* an O vacancy holding two H in amorphous InGaZnO4 of low density (5.53 g/cm³), mean over sites: HSE06 (relaxed in HSE06) (remark: a learned potential made the glass; not checked against measurements) reaction energy per H of filling the vacancy from H2 gas (negative if favourable) (charge 0 when empty and 0 when filled, Fermi level at the conduction band minimum) 0.15 eV, reaction energy per H of filling the vacancy from H2 gas (negative if favourable) (charge +2 when empty and 0 when filled, Fermi level at the conduction band minimum) 0.05 eV